PET-OMat-S (machine-learned potential) run on monoclinic Mo4ScV (space group C2/m, #12) finished: ΔHf = 0.0 eV/atom
PET-OMat-S (machine-learned potential) run on hexagonal BiN2Sc3 (space group P63/mmc, #194) finished: ΔHf = -1.4 eV/atom
PET-OMat-S (machine-learned potential) run on orthorhombic BaBi2Co (space group Cmcm, #63) finished: ΔHf = -0.3 eV/atom
DFT (LDA) run on rhombohedral AuCu2GaHf4 (space group R-3m, #166) (remark: doubtful: it includes the strain energy of another functional's geometry) finished: ΔHf = -0.3 eV/atom
DFT-HSE06 run on tetragonal Al2Ca2Cu5 (space group P4/mmm, #123) (remark: doubtful: it includes the strain energy of another functional's geometry) finished: ΔHf = -0.1 eV/atom
DFT-r2SCAN run on hexagonal As2SSc3 (space group P63/mmc, #194) finished: ΔHf = -1.8 eV/atom
DFT-PBEsol run on AlGaSSe2 (space group P43) finished: ΔHf = -0.7 eV/atom
DFT-HSE06 run on rhombohedral CuGaO6Si2 (space group R3, #146) finished: ΔHf = -2.1 eV/atom
MS0 run on MgIn (space group C2/m) finished: ΔHf = -0.1 eV/atom
DFT-r2SCAN run on In5AlSb6 (space group C222) finished: ΔHf = -0.2 eV/atom
DFT (LDA) run on Pd6AgAl2 (space group Fmmm) (remark: doubtful: it includes the strain energy of another functional's geometry) finished: ΔHf = -0.5 eV/atom
N12 run on orthorhombic AlPd6Sb (space group Amm2, #38) (remark: doubtful: it includes the strain energy of another functional's geometry) finished: ΔHf = -0.6 eV/atom
vdW-DF-cx run on hexagonal CuSbSr (space group P63/mmc, #194) finished: ΔHf = -0.7 eV/atom
AM05 run on monoclinic IKO2 (space group C2/c, #15) (remark: doubtful: it includes the strain energy of another functional's geometry) finished: ΔHf = -0.8 eV/atom
DFT (LDA) run on CaP4 (space group P21/c) (remark: doubtful: it includes the strain energy of another functional's geometry) finished: ΔHf = -0.5 eV/atom
DFT-PBEsol run on tetragonal Ga2WZn (space group I-4m2, #119) finished: ΔHf = 0.0 eV/atom
RPA@r²SCAN run on orthorhombic B4MgMn2Mo (space group Pmmm, #47) finished: ΔHf = -0.3 eV/atom
MACE-MPA-0 (machine-learned potential) run on trigonal BrCsGeO6 (space group P312, #149) finished: ΔHf = -0.8 eV/atom
DFT (LDA) run on tetragonal CdN2Ti (space group I-42d, #122) finished: ΔHf = -0.9 eV/atom
PET-MAD-S 1.6+D3(BJ) (machine-learned potential) run on Cu2HgSnTe4 (space group I-42m) finished: ΔHf = -0.2 eV/atom
DFT-PBEsol run on YV4Cu3O12 (space group Im-3) (remark: doubtful) finished: ΔHf = -2.1 eV/atom
DFT-r2SCAN run on AgHgAl2O4 (space group P-6m2) finished: ΔHf = -2.1 eV/atom
DFT-r2SCAN run on LiMnSbO (space group Pmma) finished: ΔHf = -1.2 eV/atom
DFT-r2SCAN run on Zn3Ge (space group P63/mmc) finished: ΔHf = 0.2 eV/atom
rev-vdW-DF2 run on Al2SeS (space group R3m) finished: ΔHf = -0.9 eV/atom
PET-OMat-S (machine-learned potential) run on rhombohedral Ru4V3Zn (space group R-3m, #166) finished: ΔHf = -0.3 eV/atom
DFT-PBEsol run on orthorhombic CoGa3Hf4 (space group Pmm2, #25) finished: ΔHf = -0.5 eV/atom
DFT-HSE06 run on rhombohedral Ag2HfO6W (space group R3, #146) finished: ΔHf = -2.0 eV/atom
DFT-PBEsol run on monoclinic CuO6RuSr3 (space group C2/c, #15) finished: ΔHf = -2.1 eV/atom
SevenNet-l3i5 (machine-learned potential) run on rhombohedral Cu2LaLuO6 (space group R32, #155) finished: ΔHf = -2.0 eV/atom
TM run on Ag2Cu2TiS4 (space group I-42m) finished: ΔHf = -0.5 eV/atom
DFT-PBEsol run on SnSeS (space group P4/mbm) finished: ΔHf = -0.2 eV/atom